1. monoclinic NiPt2 [P21/c]: r2SCAN site-resolved magnetic moment (Ni) 1.08 Bohr magnetons